DFT results

TiMoCN (R3m) was studied in r2SCAN, where its electronic DOS in a window of about ±0.2 eV centered on the Fermi energy equals 0.370 states/eV per atom and its average electron speed at the Fermi level equals 5.414 10⁵ m/s.
Within LAK, TaTiSiGe (Pm) is found to have an electronic DOS in a window of about ±0.2 eV centered on the Fermi energy of 0.500 states/eV per atom.
ZrCr4N5 (R-3m) was studied in AM05, where its electronic DOS in a window of about ±0.2 eV centered on the Fermi energy equals 0.756 states/eV per atom, its degree of spin polarisation around EF equals 57.04 % and its maximum local spin moment equals 2.509 μB.
BaSrNb2O6 (P4/mmm) was studied in r2SCAN (remark: doubtful), where its electronic DOS in a window of about ±0.2 eV centered on the Fermi energy equals 0.255 states/eV per atom.
Within LDA, Ag3Sb (Pm-3m) is found to have an electronic DOS in a window of about ±0.2 eV centered on the Fermi energy of 0.296 states/eV per atom.
Ag5CuSn2 (Pm) was studied in RPBE, where its electronic DOS in a window of about ±0.2 eV centered on the Fermi energy equals 0.253 states/eV per atom.
AgAuSn8 (C222) was studied in r2SCAN, where its electronic DOS in a window of about ±0.2 eV centered on the Fermi energy equals 0.428 states/eV per atom.
MnFeB8 (P2/m) (ε_[001] = -3%, uniaxial) was studied in PBE, where its electronic DOS in a window of about ±0.2 eV centered on the Fermi energy equals 0.161 states/eV per atom, its degree of spin polarisation around EF equals -15.03 %, its maximum local spin moment equals 0.464 μB and its uniaxial stress (tension positive) equals -26.68 GPa.
Within PW91, RuCo (Pm-3m) is found to have an electronic DOS in a window of about ±0.2 eV centered on the Fermi energy of 1.628 states/eV per atom, an average electron speed at the Fermi level of 3.295 10⁵ m/s, a degree of spin polarisation around EF of -50.29 % and a maximum local spin moment of 1.330 μB.
Lu2Pd2Pb (P4/mbm) was studied in WC, where its electronic DOS in a window of about ±0.2 eV centered on the Fermi energy equals 0.536 states/eV per atom.
VTaCSi (R3m) (pressurized to 10 GPa) was studied in LAK, where its electronic DOS in a window of about ±0.2 eV centered on the Fermi energy equals 0.875 states/eV per atom and its average electron speed at the Fermi level equals 3.512 10⁵ m/s.
Within PBEsol, Mg5Au (R32) is found to have an electronic DOS in a window of about ±0.2 eV centered on the Fermi energy of 0.310 states/eV per atom.
Within RPBE, Ti2RuFeO6 (R3) is found to have an electronic DOS in a window of about ±0.2 eV centered on the Fermi energy of 0.379 states/eV per atom, a degree of spin polarisation around EF of -98.56 % and a maximum local spin moment of 3.554 μB.
Within PBEsol, Nb2Ti3N5 (I4/mmm) is found to have an electronic DOS in a window of about ±0.2 eV centered on the Fermi energy of 0.422 states/eV per atom.
Within PBE, TaRe2 (I4/mmm) is found to have an electronic DOS in a window of about ±0.2 eV centered on the Fermi energy of 0.670 states/eV per atom, an average electron speed at the Fermi level of 6.348 10⁵ m/s, a Hill-averaged shear modulus GH of 143.8 GPa, an E_Hill of 373.4 GPa, an elastic constant C11 of 483.6 GPa and an elastic constant C12 of 225.7 GPa.
BaPt5 (P6/mmm) (-1.5% equibiaxial strain in (0001)) was studied in LAK, where its electronic DOS in a window of about ±0.2 eV centered on the Fermi energy equals 0.609 states/eV per atom, its strain energy per atom equals 5.682 meV atom⁻¹ and its direction-averaged in-plane stress σip (positive for tension) equals -2.884 GPa.
Within r2SCAN, ZrTaTi2Si4 (Pmmm) is found to have an electronic DOS in a window of about ±0.2 eV centered on the Fermi energy of 0.507 states/eV per atom.
ordered NiGe0.25Si0.75 (R3) was studied in SCAN, where its electronic DOS in a window of about ±0.2 eV centered on the Fermi energy equals 0.325 states/eV per atom.
Ta3Re7 (P3m1) (pressurized to 6 GPa) was studied in PBEsol, where its electronic DOS in a window of about ±0.2 eV centered on the Fermi energy equals 0.910 states/eV per atom.
A nanosheet of SnTe2 was studied in r2SCAN (remark: doubtful), where its electronic DOS in a window of about ±0.2 eV centered on the Fermi energy equals 0.311 states/eV per atom.
B2 RuZr was studied in PBE, where its electronic DOS in a window of about ±0.2 eV centered on the Fermi energy equals 0.303 states/eV per atom and its average electron speed at the Fermi level equals 5.999 10⁵ m/s.
ZrTaC2 (R-3m) (-1.2% uniaxial strain along [0001]) was studied in PBEsol, where its electronic DOS in a window of about ±0.2 eV centered on the Fermi energy equals 0.278 states/eV per atom, its average electron speed at the Fermi level equals 7.281 10⁵ m/s, its strain energy per atom equals 2.480 meV atom⁻¹ and its uniaxial stress (tension positive) equals -5.426 GPa.
Zr3MoC4 (C2/m) (ε_[001] = +3%, uniaxial) was studied in r2SCAN, where its electronic DOS in a window of about ±0.2 eV centered on the Fermi energy equals 0.354 states/eV per atom, its strain energy per atom equals 14.01 meV atom⁻¹ and its uniaxial stress (tension positive) equals 12.21 GPa.
Within LDA, B2 CoGa (Pm-3m) is found to have an electronic DOS in a window of about ±0.2 eV centered on the Fermi energy of 0.675 states/eV per atom and an average electron speed at the Fermi level of 2.736 10⁵ m/s.